Compound, Space group, Theory, Bulk modulus K [GPa]
CoSbO4, P21/c, r2SCAN+U, 212
Ba2ZnMoO6, R-3m, r²SCAN, 123